Relaxed structures from a DFT study of Si2H6 adsorbed on Ru(0001) precovered with 11.8 F per nm²

They can include metastable forms and reference structures, such as a clean host or a free molecule. Learned potentials proposed many of the starting structures, and made any amorphous part.

A slab (F12H6Ru64Si2), relaxed in rev-vdW-DF2 with the first 32 atoms held:
84
Lattice="10.8425 0 0 -5.4212 9.3898 0 0 0 25" pbc="T T F"
Ru 0 1.565 6
Ru 2.711 1.565 6
Ru 5.421 1.565 6
Ru 8.132 1.565 6
Ru -1.355 3.912 6
Ru 1.355 3.912 6
Ru 4.066 3.912 6
Ru 6.777 3.912 6
Ru -2.711 6.26 6
Ru 0 6.26 6
Ru 2.711 6.26 6
Ru 5.421 6.26 6
Ru -4.066 8.607 6
Ru -1.355 8.607 6
Ru 1.355 8.607 6
Ru 4.066 8.607 6
Ru 1.355 0.783 8.138
Ru 4.066 0.783 8.138
Ru 6.777 0.783 8.138
Ru 9.487 0.783 8.138
Ru 0 3.13 8.138
Ru 2.711 3.13 8.138
Ru 5.421 3.13 8.138
Ru 8.132 3.13 8.138
Ru -1.355 5.477 8.138
Ru 1.355 5.477 8.138
Ru 4.066 5.477 8.138
Ru 6.777 5.477 8.138
Ru -2.711 7.825 8.138
Ru 0 7.825 8.138
Ru 2.711 7.825 8.138
Ru 5.421 7.825 8.138
Ru 8.146 1.551 10.246
Ru -1.346 3.919 10.247
Ru 0.001 1.572 10.259
Ru 2.718 1.561 10.275
Ru 5.414 1.564 10.256
Ru 1.361 3.915 10.275
Ru 4.062 3.91 10.276
Ru 6.773 3.913 10.256
Ru -2.711 6.258 10.267
Ru 0.001 6.263 10.28
Ru 2.715 6.261 10.279
Ru 5.423 6.251 10.264
Ru -4.058 8.602 10.266
Ru -1.348 8.605 10.268
Ru 1.358 8.594 10.254
Ru 4.066 8.605 10.266
Ru 1.298 0.79 12.32
Ru 4.066 0.785 12.333
Ru 6.783 0.779 12.307
Ru 9.558 0.786 12.333
Ru 2.7 3.113 12.345
Ru 5.416 3.119 12.34
Ru 8.141 3.123 12.308
Ru -0.016 3.17 12.328
Ru 6.78 5.444 12.333
Ru -1.372 5.471 12.345
Ru 4.058 5.465 12.346
Ru -2.718 7.829 12.34
Ru 2.715 7.849 12.349
Ru 5.418 7.785 12.321
Ru 1.359 5.49 12.354
Ru 0.014 7.849 12.353
H 6.682 0.485 13.978
F 0.006 0.752 13.995
H 8.379 3.337 13.979
H 4.876 3.388 14.034
F 3.995 0.759 14.227
F 2.607 3.044 14.234
F -0.038 3.226 14.211
F 6.81 5.423 14.225
F -1.371 5.508 14.221
F 1.36 5.506 14.218
F 4.024 5.482 14.23
F 5.424 7.683 14.189
F 0.004 7.849 14.232
F -2.77 7.887 14.208
F 2.761 7.934 14.236
Si 7.518 1.921 14.44
H 8.559 1.303 15.307
Si 5.649 2.985 15.355
H 4.723 2.049 16.034
H 5.915 4.26 16.057

A slab (F12H6Ru64Si2), relaxed in rev-vdW-DF2 with the first 32 atoms held:
84
Lattice="10.8425 0 0 -5.4212 9.3898 0 0 0 25" pbc="T T F"
Ru 0 1.565 6
Ru 2.711 1.565 6
Ru 5.421 1.565 6
Ru 8.132 1.565 6
Ru -1.355 3.912 6
Ru 1.355 3.912 6
Ru 4.066 3.912 6
Ru 6.777 3.912 6
Ru -2.711 6.26 6
Ru 0 6.26 6
Ru 2.711 6.26 6
Ru 5.421 6.26 6
Ru -4.066 8.607 6
Ru -1.355 8.607 6
Ru 1.355 8.607 6
Ru 4.066 8.607 6
Ru 1.355 0.783 8.138
Ru 4.066 0.783 8.138
Ru 6.777 0.783 8.138
Ru 9.487 0.783 8.138
Ru 0 3.13 8.138
Ru 2.711 3.13 8.138
Ru 5.421 3.13 8.138
Ru 8.132 3.13 8.138
Ru -1.355 5.477 8.138
Ru 1.355 5.477 8.138
Ru 4.066 5.477 8.138
Ru 6.777 5.477 8.138
Ru -2.711 7.825 8.138
Ru 0 7.825 8.138
Ru 2.711 7.825 8.138
Ru 5.421 7.825 8.138
Ru -0.003 1.563 10.278
Ru 2.713 1.57 10.292
Ru 5.425 1.561 10.272
Ru 8.135 1.558 10.281
Ru -1.351 3.909 10.277
Ru 1.364 3.912 10.272
Ru 4.065 3.91 10.271
Ru 6.783 3.908 10.27
Ru 2.715 6.249 10.268
Ru -2.705 6.255 10.281
Ru 0.012 6.253 10.285
Ru 5.421 6.256 10.293
Ru -4.069 8.604 10.277
Ru -1.355 8.614 10.28
Ru 1.354 8.616 10.272
Ru 4.07 8.61 10.273
Ru 6.73 0.747 12.335
Ru 9.541 0.73 12.343
Ru 1.361 0.78 12.314
Ru 0.01 3.121 12.331
Ru 2.718 3.13 12.346
Ru 5.43 3.133 12.322
Ru 8.134 3.189 12.324
Ru -1.343 5.477 12.323
Ru 1.37 5.468 12.339
Ru 4.068 5.471 12.335
Ru 6.795 5.466 12.326
Ru -2.705 7.824 12.321
Ru 0 7.8 12.298
Ru 2.709 7.803 12.327
Ru 5.412 7.839 12.335
Ru 4.093 0.777 12.356
F 8.172 1.601 13.82
F 2.676 0.154 13.924
F 8.151 4.582 13.942
F -1.184 7.016 13.936
F 6.617 6.954 13.923
F 5.459 0.354 13.986
H 3.09 7.626 14.039
F 5.216 9.377 13.992
F -0.12 3.029 14.221
F 2.726 2.999 14.23
F 5.588 3.103 14.211
F 1.281 5.489 14.245
F 4.22 5.488 14.237
H 0.883 7.802 15.28
Si 2.352 7.936 15.425
H 2.733 9.356 15.659
H 2.955 5.004 16.593
H 4.913 6.549 16.673
Si 3.444 6.384 16.821
H 3.022 6.876 18.172

A slab (F12H6Ru64Si2), relaxed in rev-vdW-DF2 with the first 32 atoms held:
84
Lattice="10.8425 0 0 -5.4212 9.3898 0 0 0 25" pbc="T T F"
Ru 0 1.565 6
Ru 2.711 1.565 6
Ru 5.421 1.565 6
Ru 8.132 1.565 6
Ru -1.355 3.912 6
Ru 1.355 3.912 6
Ru 4.066 3.912 6
Ru 6.777 3.912 6
Ru -2.711 6.26 6
Ru 0 6.26 6
Ru 2.711 6.26 6
Ru 5.421 6.26 6
Ru -4.066 8.607 6
Ru -1.355 8.607 6
Ru 1.355 8.607 6
Ru 4.066 8.607 6
Ru 1.355 0.783 8.138
Ru 4.066 0.783 8.138
Ru 6.777 0.783 8.138
Ru 9.487 0.783 8.138
Ru 0 3.13 8.138
Ru 2.711 3.13 8.138
Ru 5.421 3.13 8.138
Ru 8.132 3.13 8.138
Ru -1.355 5.477 8.138
Ru 1.355 5.477 8.138
Ru 4.066 5.477 8.138
Ru 6.777 5.477 8.138
Ru -2.711 7.825 8.138
Ru 0 7.825 8.138
Ru 2.711 7.825 8.138
Ru 5.421 7.825 8.138
Ru 0.01 1.568 10.297
Ru 2.705 1.559 10.275
Ru 5.427 1.564 10.276
Ru 8.131 1.557 10.268
Ru -1.342 3.918 10.263
Ru 1.363 3.913 10.273
Ru 4.071 3.913 10.273
Ru 6.774 3.916 10.262
Ru -2.696 6.254 10.315
Ru 0.006 6.263 10.268
Ru 2.722 6.258 10.307
Ru 5.426 6.252 10.266
Ru -4.058 8.609 10.26
Ru -1.356 8.601 10.267
Ru 1.359 8.614 10.268
Ru 4.063 8.613 10.266
Ru 4.074 0.781 12.303
Ru 9.473 0.779 12.316
Ru 2.734 3.117 12.331
Ru 5.449 3.087 12.303
Ru 8.165 3.146 12.302
Ru 0.011 3.157 12.316
Ru -1.227 5.425 12.349
Ru 6.705 5.45 12.343
Ru 1.313 5.466 12.325
Ru 0.001 7.846 12.327
Ru 5.388 7.82 12.305
Ru -2.746 7.904 12.343
Ru 2.698 7.895 12.313
Ru 1.398 0.712 12.378
Ru 6.788 0.8 12.355
Ru 4.18 5.417 12.361
F -2.632 6.19 13.755
F 2.747 6.181 13.78
F 0.078 1.613 13.861
F 2.72 9.368 13.941
F 6.151 2.049 14.003
F 0.033 4.765 13.967
F 5.452 4.944 14.007
H 4.177 0.863 14.124
F -3.331 8.976 14.054
F 2.711 3.263 14.244
F 8.426 3.283 14.194
F 0.102 7.748 14.241
F 5.181 7.775 14.199
Si 3.878 0.725 15.687
H 2.54 1.331 15.905
H -1.546 8.654 15.954
H 5.615 3.322 16.392
H 6.933 1.226 16.51
Si 5.622 1.882 16.759
H 5.257 1.733 18.205

A slab (F12H6Ru64Si2), relaxed in rev-vdW-DF2 with the first 32 atoms held:
84
Lattice="10.8425 0 0 -5.4212 9.3898 0 0 0 25" pbc="T T F"
Ru 0 1.565 6
Ru 2.711 1.565 6
Ru 5.421 1.565 6
Ru 8.132 1.565 6
Ru -1.355 3.912 6
Ru 1.355 3.912 6
Ru 4.066 3.912 6
Ru 6.777 3.912 6
Ru -2.711 6.26 6
Ru 0 6.26 6
Ru 2.711 6.26 6
Ru 5.421 6.26 6
Ru -4.066 8.607 6
Ru -1.355 8.607 6
Ru 1.355 8.607 6
Ru 4.066 8.607 6
Ru 1.355 0.783 8.138
Ru 4.066 0.783 8.138
Ru 6.777 0.783 8.138
Ru 9.487 0.783 8.138
Ru 0 3.13 8.138
Ru 2.711 3.13 8.138
Ru 5.421 3.13 8.138
Ru 8.132 3.13 8.138
Ru -1.355 5.477 8.138
Ru 1.355 5.477 8.138
Ru 4.066 5.477 8.138
Ru 6.777 5.477 8.138
Ru -2.711 7.825 8.138
Ru 0 7.825 8.138
Ru 2.711 7.825 8.138
Ru 5.421 7.825 8.138
Ru 8.149 1.555 10.235
Ru -1.343 3.919 10.247
Ru 1.356 8.593 10.247
Ru 0.008 1.566 10.271
Ru 2.712 1.565 10.269
Ru 5.413 1.568 10.256
Ru 1.358 3.913 10.281
Ru 4.062 3.915 10.277
Ru 6.77 3.918 10.256
Ru -2.708 6.257 10.269
Ru -0.001 6.261 10.283
Ru 2.712 6.258 10.281
Ru 5.422 6.259 10.269
Ru -4.059 8.603 10.262
Ru -1.352 8.606 10.269
Ru 4.069 8.6 10.271
Ru 1.344 0.787 12.331
Ru 4.078 0.793 12.336
Ru 6.772 0.776 12.294
Ru 9.489 0.781 12.317
Ru -0.022 3.123 12.34
Ru 5.421 3.13 12.34
Ru 8.135 3.137 12.294
Ru 6.774 5.462 12.336
Ru -2.712 7.825 12.345
Ru 2.706 7.847 12.34
Ru 5.412 7.832 12.33
Ru 2.709 3.13 12.352
Ru -1.366 5.456 12.35
Ru 1.353 5.479 12.361
Ru 4.065 5.479 12.352
Ru 0.014 7.845 12.35
H 6.638 0.492 13.961
H 8.316 3.396 13.96
H 4.985 3.384 14.08
F 1.249 0.784 14.204
F 4.068 0.773 14.228
F -0.093 3.042 14.23
F 2.671 3.12 14.236
F -1.36 5.467 14.228
F 1.349 5.481 14.226
F 4.055 5.517 14.236
F 6.786 5.48 14.228
F -2.724 7.832 14.209
F 0.007 7.834 14.228
F 5.367 7.917 14.204
F 2.74 7.95 14.229
Si 7.573 1.888 14.384
H 8.716 1.228 15.093
Si 5.742 2.946 15.4
H 4.808 2.03 16.093
H 6.068 4.213 16.093

A slab (F12H6Ru64Si2), relaxed in rev-vdW-DF2 with the first 32 atoms held:
84
Lattice="10.8425 0 0 -5.4212 9.3898 0 0 0 25" pbc="T T F"
Ru 0 1.565 6
Ru 2.711 1.565 6
Ru 5.421 1.565 6
Ru 8.132 1.565 6
Ru -1.355 3.912 6
Ru 1.355 3.912 6
Ru 4.066 3.912 6
Ru 6.777 3.912 6
Ru -2.711 6.26 6
Ru 0 6.26 6
Ru 2.711 6.26 6
Ru 5.421 6.26 6
Ru -4.066 8.607 6
Ru -1.355 8.607 6
Ru 1.355 8.607 6
Ru 4.066 8.607 6
Ru 1.355 0.783 8.138
Ru 4.066 0.783 8.138
Ru 6.777 0.783 8.138
Ru 9.487 0.783 8.138
Ru 0 3.13 8.138
Ru 2.711 3.13 8.138
Ru 5.421 3.13 8.138
Ru 8.132 3.13 8.138
Ru -1.355 5.477 8.138
Ru 1.355 5.477 8.138
Ru 4.066 5.477 8.138
Ru 6.777 5.477 8.138
Ru -2.711 7.825 8.138
Ru 0 7.825 8.138
Ru 2.711 7.825 8.138
Ru 5.421 7.825 8.138
Ru 8.147 1.551 10.246
Ru -1.346 3.919 10.248
Ru 0.001 1.571 10.259
Ru 2.718 1.561 10.274
Ru 5.414 1.564 10.256
Ru 1.361 3.915 10.275
Ru 4.062 3.91 10.276
Ru 6.773 3.913 10.256
Ru -2.711 6.258 10.267
Ru 0 6.263 10.281
Ru 2.715 6.261 10.28
Ru 5.423 6.251 10.264
Ru -4.058 8.602 10.266
Ru -1.349 8.605 10.268
Ru 1.358 8.594 10.254
Ru 4.066 8.605 10.266
Ru 1.297 0.79 12.32
Ru 4.066 0.785 12.333
Ru 6.782 0.778 12.307
Ru 9.557 0.786 12.334
Ru 2.701 3.114 12.345
Ru 5.416 3.119 12.341
Ru 8.141 3.123 12.308
Ru -0.017 3.17 12.328
Ru 6.78 5.444 12.333
Ru -1.372 5.47 12.345
Ru 4.058 5.464 12.346
Ru -2.718 7.83 12.339
Ru 2.714 7.849 12.349
Ru 5.418 7.785 12.321
Ru 1.359 5.49 12.354
Ru 0.014 7.849 12.353
H 6.671 0.484 13.976
F 0.012 0.751 13.995
H 8.377 3.339 13.979
H 4.878 3.386 14.034
F 3.992 0.759 14.227
F 2.609 3.047 14.234
F -0.04 3.226 14.212
F 6.809 5.423 14.225
F -1.371 5.508 14.222
F 1.36 5.506 14.218
F 4.024 5.48 14.231
F 5.423 7.683 14.19
F 0.003 7.849 14.232
F -2.77 7.887 14.208
F 2.761 7.936 14.236
Si 7.523 1.916 14.435
H 8.566 1.294 15.297
Si 5.655 2.98 15.354
H 4.728 2.047 16.034
H 5.925 4.256 16.054

A slab (F12H6Ru64Si2), relaxed in rev-vdW-DF2 with the first 32 atoms held:
84
Lattice="10.8425 0 0 -5.4212 9.3898 0 0 0 25" pbc="T T F"
Ru 0 1.565 6
Ru 2.711 1.565 6
Ru 5.421 1.565 6
Ru 8.132 1.565 6
Ru -1.355 3.912 6
Ru 1.355 3.912 6
Ru 4.066 3.912 6
Ru 6.777 3.912 6
Ru -2.711 6.26 6
Ru 0 6.26 6
Ru 2.711 6.26 6
Ru 5.421 6.26 6
Ru -4.066 8.607 6
Ru -1.355 8.607 6
Ru 1.355 8.607 6
Ru 4.066 8.607 6
Ru 1.355 0.783 8.138
Ru 4.066 0.783 8.138
Ru 6.777 0.783 8.138
Ru 9.487 0.783 8.138
Ru 0 3.13 8.138
Ru 2.711 3.13 8.138
Ru 5.421 3.13 8.138
Ru 8.132 3.13 8.138
Ru -1.355 5.477 8.138
Ru 1.355 5.477 8.138
Ru 4.066 5.477 8.138
Ru 6.777 5.477 8.138
Ru -2.711 7.825 8.138
Ru 0 7.825 8.138
Ru 2.711 7.825 8.138
Ru 5.421 7.825 8.138
Ru 0.007 1.569 10.268
Ru 2.708 1.567 10.271
Ru 5.428 1.569 10.27
Ru 8.128 1.568 10.27
Ru -1.35 3.909 10.3
Ru 1.356 3.906 10.27
Ru 4.071 3.909 10.299
Ru 6.777 3.906 10.27
Ru -2.704 6.263 10.27
Ru -0.003 6.262 10.271
Ru 2.717 6.263 10.27
Ru 5.418 6.262 10.271
Ru -4.06 8.604 10.299
Ru -1.355 8.6 10.271
Ru 1.361 8.604 10.298
Ru 4.066 8.599 10.269
Ru 1.349 0.803 12.32
Ru 4.068 0.782 12.32
Ru 6.772 0.801 12.32
Ru 9.488 0.782 12.311
Ru 2.691 3.125 12.321
Ru 8.111 3.124 12.32
Ru -1.361 5.5 12.322
Ru 1.357 5.477 12.321
Ru 4.061 5.498 12.321
Ru 6.778 5.477 12.321
Ru -0.017 7.821 12.321
Ru 5.403 7.82 12.32
Ru 0.067 3.091 12.357
Ru 5.487 3.092 12.358
Ru -2.646 7.787 12.358
Ru 2.774 7.789 12.356
F 1.348 2.351 13.95
F 6.762 2.353 13.949
F -1.291 3.881 13.854
F 4.127 3.876 13.855
F -1.367 7.046 13.949
F 4.054 7.041 13.948
F -4 8.577 13.857
F 1.417 8.575 13.861
F 4.07 0.781 14.226
F 9.489 0.786 14.226
F 1.359 5.475 14.227
F 6.78 5.476 14.227
H 8.293 2.499 16.289
H 5.355 8.557 16.281
H -0.11 2.566 16.356
H 2.917 8.49 16.406
Si 9.507 2.025 17.015
Si 4.157 9.041 17.028
H -1.388 2.522 18.422
H 4.245 8.562 18.44
